Calculated properties

BaCaAg2AsP in C2/m by GAM (remark: doubtful: the gap is so narrow that the bands may be inverted) => conduction-band effective mass 0.79 m_e
Li2YAlSeS3 in Pm by AM05 => conduction-band effective mass 0.44 m_e
RbIBr$_2$ (rubidium dibromoiodide) in P6$_3$/mmc by r2SCAN meta-GGA => conduction-band effective mass 0.90 m_e
SbAsO4 in I41md by HISS => conduction-band effective mass 0.57 m_e
MgTiRhTl in F-43m by DFT (PBEsol) => conduction-band effective mass 1.26 m_e
LiTaRuGe in F-43m by rMS-RPBEl => conduction-band effective mass 0.37 m_e
SrPbTi$_2$O$_6$ in Pmm2 by r2SCAN meta-GGA (remark: doubtful) => conduction-band effective mass 0.75 m_e
CaGa$_2$S$_2$Te$_2$ in C2 by HISS => conduction-band effective mass 0.50 m_e
AlSnSe3 in P-31m by DFT-LDA => conduction-band effective mass 0.10 m_e
RbKPdBr$_2$Cl$_2$ in P2/m by AM05 => conduction-band effective mass 1.03 m_e
Ba2Mg2P2O in I4/mmm by DFT (PBEsol) => conduction-band effective mass 0.15 m_e
Sr$_2$Nb$_2$O$_7$ (strontium pyroniobate) in C2/m by SCAN+rVV10 (remark: doubtful) => conduction-band effective mass 2.11 m_e
ordered In$_{0.8}$Al$_{0.2}$Sb$_{0.4}$P$_{0.6}$ in Cm by r²SCAN+D3(BJ) => conduction-band effective mass 0.07 m_e
Cu$_2$HgSiSe$_4$ in I-42m by r2SCAN meta-GGA (remark: doubtful: the gap is so narrow that the bands may be inverted) => conduction-band effective mass 0.05 m_e
CaTc2O8 in P-3m1 by r²SCAN+rVV10 => conduction-band effective mass 1.80 m_e
P$_2$Te$_3$ in C2/m by HSE06+D3(BJ) (remark: doubtful: the gap is so narrow that the bands may be inverted) => conduction-band effective mass 0.17 m_e
AuRhO$_2$ in P6$_3$/mmc by optB88-vdW => conduction-band effective mass 0.53 m_e
cubic perovskite CsHgF$_3$ in Pm-3m, (111) biaxial strain, ε = -2.4% by DFT (PBEsol) => conduction-band effective mass 0.31 m_e
CsAsS$_2$ in Cm by DFT (PBEsol) => conduction-band effective mass 0.21 m_e
LiSrAs in P-6m2 by r2SCAN meta-GGA => conduction-band effective mass 0.78 m_e
Ag$_2$ZrSeTe$_2$ in Cmc2$_1$ by HSE06 hybrid DFT (remark: doubtful) => conduction-band effective mass 0.44 m_e
ordered Mg$_{0.6}$Zn$_{0.4}$S$_{0.6}$Se$_{0.4}$ in Cm by DFT (PBEsol) => conduction-band effective mass 0.19 m_e
NaHSe in P21/m by DFT (PBEsol) => conduction-band effective mass 0.26 m_e
HgBe2SSe2 in P3m1 by HSE06 hybrid DFT => conduction-band effective mass 0.19 m_e
ordered Ge$_{0.3}$Si$_{0.7}$ in R3m by DFT (PBEsol) => conduction-band effective mass 0.25 m_e
ordered Rb$_{0.5}$Na$_{0.5}$BeP in P4mm by r2SCAN meta-GGA => conduction-band effective mass 0.30 m_e
Ag2PbSnCl6 in R3 by r²SCAN+SOC (remark: doubtful) => conduction-band effective mass 1.99 m_e
Cd$_3$SnSe$_4$ in I-42m by optPBE-vdW => conduction-band effective mass 0.32 m_e
MgBeZn$_2$Se$_4$ in P3m1 by r²SCAN+D3(BJ)-ATM => conduction-band effective mass 0.17 m_e
BiScSb2S6 in R3m by DFT-LDA => conduction-band effective mass 0.31 m_e
Cs$_2$KAu$_3$Br$_6$ in C2/m by DFT (PBEsol) => conduction-band effective mass 0.60 m_e
AgIn5S4Se4 in P-42m by r2SCAN meta-GGA => conduction-band effective mass 0.17 m_e